compound, symmetry, functional, result
C₁₉H₁₄F₃N₃, P-1, r2SCAN+rVV10, F 2p PDOS per atom integrated over occupied states 5.1; VBM-referenced center of mass of the occupied F 2p partial DOS -6.69 eV
Cs₂PtI₄Br₂, I4/mmm, r2SCAN+rVV10, Cs 5p PDOS per atom integrated over occupied states 6.0; VBM-referenced center of mass of the occupied Cs 5p partial DOS -7.44 eV; Pt 5d PDOS per atom integrated over occupied states 8.5; VBM-referenced center of mass of the occupied Pt 5d partial DOS -3.80 eV; I 5p PDOS per atom integrated over occupied states 5.3; VBM-referenced center of mass of the occupied I 5p partial DOS -1.73 eV
Y₃Rh₂Sn₃, Cmcm, r2SCAN, Y 4d PDOS per atom integrated over occupied states 2.0; E_F-referenced center of mass of the occupied Y 4d partial DOS -2.11 eV; Rh 4d PDOS per atom integrated over occupied states 8.5; E_F-referenced center of mass of the occupied Rh 4d partial DOS -2.33 eV; Sn 5s PDOS per atom integrated over occupied states 1.3; E_F-referenced center of mass of the occupied Sn 5s partial DOS -7.75 eV
Li₇Ge₂, Cmmm, r2SCAN, Ge 4s PDOS per atom integrated over occupied states 1.6; E_F-referenced center of mass of the occupied Ge 4s partial DOS -8.14 eV; Ge 4p PDOS per atom integrated over occupied states 4.1; E_F-referenced center of mass of the occupied Ge 4p partial DOS -1.93 eV
BaSnTeO₆, P-31c, r2SCAN, Te 5s PDOS per atom integrated over occupied states 0.7; VBM-referenced center of mass of the occupied Te 5s partial DOS -8.82 eV; Te 5p PDOS per atom integrated over occupied states 1.3; VBM-referenced center of mass of the occupied Te 5p partial DOS -4.57 eV; O 2p PDOS per atom integrated over occupied states 5.1; VBM-referenced center of mass of the occupied O 2p partial DOS -1.80 eV
NiRu₃P₄, Pm, r2SCAN, Ni 3d PDOS per atom integrated over occupied states 8.8; E_F-referenced center of mass of the occupied Ni 3d partial DOS -2.73 eV; Ru 4d PDOS per atom integrated over occupied states 7.4; E_F-referenced center of mass of the occupied Ru 4d partial DOS -3.23 eV; P 3p PDOS per atom integrated over occupied states 3.4; E_F-referenced center of mass of the occupied P 3p partial DOS -5.11 eV
Y₂CoAlO₆, P2₁/c, r2SCAN+U, Y 4d PDOS per atom integrated over occupied states 1.2; VBM-referenced center of mass of the occupied Y 4d partial DOS -3.09 eV; Co 3d PDOS per atom integrated over occupied states 7.1; VBM-referenced center of mass of the occupied Co 3d partial DOS -2.15 eV; Al 3p PDOS per atom integrated over occupied states 0.6; VBM-referenced center of mass of the occupied Al 3p partial DOS -4.21 eV
Fe₅Zn₂Ga, I4/mmm, r2SCAN, Fe 3d PDOS per atom integrated over occupied states 6.8; E_F-referenced center of mass of the occupied Fe 3d partial DOS -2.70 eV; Zn 3d PDOS per atom integrated over occupied states 9.9; E_F-referenced center of mass of the occupied Zn 3d partial DOS -7.66 eV; Ga 4s PDOS per atom integrated over occupied states 1.3; E_F-referenced center of mass of the occupied Ga 4s partial DOS -7.54 eV
C14H8N6O4Pb, P21212, r2SCAN+rVV10, Pb 6s PDOS per atom integrated over occupied states 1.9; VBM-referenced center of mass of the occupied Pb 6s partial DOS -6.01 eV; Pb 6p PDOS per atom integrated over occupied states 0.9; VBM-referenced center of mass of the occupied Pb 6p partial DOS -3.91 eV; C 2p PDOS per atom integrated over occupied states 2.3; VBM-referenced center of mass of the occupied C 2p partial DOS -5.57 eV
C₁₂H₉CoO₄, C2/c, r2SCAN+rVV10, Co 3d PDOS per atom integrated over occupied states 7.5; VBM-referenced center of mass of the occupied Co 3d partial DOS -1.01 eV; H 1s PDOS per atom integrated over occupied states 0.6; VBM-referenced center of mass of the occupied H 1s partial DOS -6.10 eV; C 2p PDOS per atom integrated over occupied states 2.6; VBM-referenced center of mass of the occupied C 2p partial DOS -4.68 eV
InGa₆Sn₂, C2/m, r2SCAN, Ga 4p PDOS per atom integrated over occupied states 2.0; E_F-referenced center of mass of the occupied Ga 4p partial DOS -3.74 eV; Sn 5s PDOS per atom integrated over occupied states 1.4; E_F-referenced center of mass of the occupied Sn 5s partial DOS -6.97 eV; Sn 5p PDOS per atom integrated over occupied states 2.3; E_F-referenced center of mass of the occupied Sn 5p partial DOS -3.20 eV
Pt4Sb3As, P-6m2, r2SCAN, As 4s PDOS per atom integrated over occupied states 1.8; E_F-referenced center of mass of the occupied As 4s partial DOS -11.18 eV; As 4p PDOS per atom integrated over occupied states 3.4; E_F-referenced center of mass of the occupied As 4p partial DOS -4.07 eV
TaNb₃V₈, P3m1, r2SCAN, Ta 5d PDOS per atom integrated over occupied states 4.0; E_F-referenced center of mass of the occupied Ta 5d partial DOS -1.54 eV; Nb 4d PDOS per atom integrated over occupied states 4.3; E_F-referenced center of mass of the occupied Nb 4d partial DOS -1.54 eV; V 3d PDOS per atom integrated over occupied states 4.0; E_F-referenced center of mass of the occupied V 3d partial DOS -1.29 eV
BiGaSeO₆, P-31c, r2SCAN, Ga 4p PDOS per atom integrated over occupied states 0.7; VBM-referenced center of mass of the occupied Ga 4p partial DOS -4.69 eV; Se 4p PDOS per atom integrated over occupied states 1.4; VBM-referenced center of mass of the occupied Se 4p partial DOS -6.94 eV; O 2p PDOS per atom integrated over occupied states 4.9; VBM-referenced center of mass of the occupied O 2p partial DOS -3.31 eV
Cs3Cu5O4, P21/c, r2SCAN, Cs 5p PDOS per atom integrated over occupied states 5.9; VBM-referenced center of mass of the occupied Cs 5p partial DOS -8.78 eV; Cu 3d PDOS per atom integrated over occupied states 9.6; VBM-referenced center of mass of the occupied Cu 3d partial DOS -1.86 eV; O 2p PDOS per atom integrated over occupied states 5.2; VBM-referenced center of mass of the occupied O 2p partial DOS -3.92 eV
Hf₆CoRu₅, Immm, r2SCAN, Hf 5d PDOS per atom integrated over occupied states 2.9; E_F-referenced center of mass of the occupied Hf 5d partial DOS -2.89 eV; Co 3d PDOS per atom integrated over occupied states 7.8; E_F-referenced center of mass of the occupied Co 3d partial DOS -2.34 eV; Ru 4d PDOS per atom integrated over occupied states 7.4; E_F-referenced center of mass of the occupied Ru 4d partial DOS -2.80 eV